First-principles data

- Zn3Ag8Sr3 [C2/m]: DFT-r2SCAN DOS at the Fermi level 0.38 per eV per atom